DFT results

Calculations on the reaction O-H* + GaCl3 → O-GaCl2* + HCl (first ligand exchange) on α-cristobalite SiO2(101) with 4.9 single silanols per nm² (1.63 nm² cell) with RPBE//r2SCAN+rVV10 (remark: r2SCAN+rVV10 missed its lab check on barriers) yield an E(TS) − E(adsorbed reactants) of 1.05 eV, a barrier height measured from the separated reactants of 0.61 eV and a reverse energy barrier from the product state before desorption of 0.41 eV. With rev-vdW-DF2//r2SCAN+rVV10, we obtain for the etch step (*N)Si(OH)3 + H2O(g) → *NH + Si(OH)4(g) (H2O breaking the last Si-N back bond, with a neighbouring group of the surface as the proton's relay; once the site has reacted with 2 H2O) on amorphous Si₃N₄ slab bearing 4.3 NH₂ and 4.3 NH per square nanometer of surface (at the Si that starts bonded to O at 1.63, O at 1.64, O at 1.64 and N at 1.71 Å, whose 1.71 Å bond breaks, 1.16 nm² cell) (remark: r2SCAN+rVV10 missed its lab check on barriers; a lower path may exist; its edge-sharing tetrahedra may be unusually reactive; one patch of a glass that a learned potential made; one site of one small amorphous model; the surface is metastable, as it has a lower form) an E(TS) − E(adsorbed reactants) of 3.63 eV, an energy of the transition state with respect to the infinitely separated reactants of 3.04 eV and a backward activation energy Ea,b (adsorbed products as reference) of 3.41 eV. With HSE06-D3(BJ)//r2SCAN+rVV10, we obtain for the etch step (*Ge)3Ge(OCH3) + HF(g) → (*Ge)2GeF(OCH3) + *GeH (HF breaking the Ge-Ge back bond) on Ge(111), with one H on each top Ge atom (1.25 nm² cell) (remark: r2SCAN+rVV10 missed its lab check on barriers) a forward activation barrier starting from the adsorbed reactant of 2.38 eV, an ETS − E_separated reactants of 1.84 eV and a reverse reaction barrier of 1.32 eV.